HSE06 ΔSCF on r²SCAN+rVV10 geometries gives a surface Hf atom (bonded to 5 O and N, and to F of the adsorbate; 1.3 Å below the adsorbate-free surface's top heavy atom) beside reacted NF3 (split into F2N (on N) and F (on Hf)) on aminated m-HfO₂(001) with 3.8 bridging NH₂/nm² and 3.8 bridging OH/nm² (adsorbate coverage of 0.95 per nm²) (remark: its lab check passed, but had no case like this; the surface is metastable, as it has a lower form; other products may be lower; less sure for a transition metal in a compound) a ΔBE(Hf 4f7/2) vs. the substrate peak of 0.13 eV.